Simulation summary

formula & space group & system & method & remark & result \\
\hline
Cd2Sn2P3Sb & C2, #5 & - & DFT-PBEsol & - & V/N 27 Å³/atom \\
Ti5Pt3 & P-4m2, #115 & - & EAM (force field) & without LO-TO splitting & highest phonon wavenumber at q = 0 (without LO–TO splitting) 425 cm-1 \\
V3PtN & Pmmm, #47 & - & r²SCAN+SOC & - & electronic density of states near the Fermi level (within about 0.2 eV) 0.782 states/eV per atom \\
BeCdGeS2O2 & C2 & - & DFT-r2SCAN & - & harmonic mean of the directional hole effective masses 0.736 m_0; highest Γ-point phonon frequency of the simulation cell 808.8 cm-1; ΔE_mix vs. I-4 BeCdGeO4 and I-4 BeCdGeS4 39.09 meV/atom \\
PbGeSi4 & Cm & - & DFT-r2SCAN & - & lowest optical phonon frequency at Γ (imaginary shown as negative) 66.59 cm-1; lattice thermal conductivity (κxx + κyy + κzz)/3 at 300 K 24.77 W/(m K); mean κ_lat of the monoisotopic crystal at T = 300 K 25.75 W/(m K) \\
ordered AlAs0.6Sb0.4 & Imm2, #44 & +2% biaxial strain in the (001) plane & SCAN & - & calculated band gap 1.0 eV \\
Pb2BiInS5 & Cmc21, #36 & - & CAM-B3LYP & - & calculated Eg (direct) 5.309 eV \\
TaCoAl5 & P4/mmm & - & EAM (force field) & doubtful: it relaxed to a cell whose proportions differ from the given one's by over 8% & V/N 17 Å³/atom \\